First-principles data

BaIr2O6 (P-31m), (10-10) surface, ending in half a plane of BaO2 over Ir | r2SCAN | azimuthally averaged tensile surface stress: 0.0 N/m
orthorhombic Pb5ZrTi4O15(010) surface (Cmm2), half a plane of O termination above PbTiO, 2 O, PbTiO, 2 O and PbZrO | r2SCAN | azimuthally averaged tensile surface stress: -0.6 N/m
orthorhombic LiSCN(011) surface (Pnma), S termination above Li | r2SCAN | azimuthally averaged tensile surface stress: 0.2 N/m
LTO La2NiO4(001) surface, half a plane of O termination above O | r2SCAN+U | azimuthally averaged tensile surface stress: -0.1 N/m
triclinic C12H10Cl3N2Sb(1-11) surface (P-1), H (out of CH2) termination above HCl, H, H, half a plane of C4H2, C2Cl, CH (out of CH2) and C | r2SCAN+rVV10 | azimuthally averaged tensile surface stress: 0.0 N/m
orthorhombic Ca2Cu(100) surface (Pnma), half a plane of Ca termination above half a plane of Ca and Cu | r2SCAN+rVV10 | azimuthally averaged tensile surface stress: 0.4 N/m
tetragonal Sr3SiO5(100) surface (I4/mcm), Sr termination above 2 O | r2SCAN (remark: The ionisation energy lies outside the usual range, so it may be wrong) | azimuthally averaged tensile surface stress: 0.3 N/m
monoclinic BaPd2Se4(001) surface (P2_1/m), BaSe termination above Se | r2SCAN+rVV10 | azimuthally averaged tensile surface stress: 0.1 N/m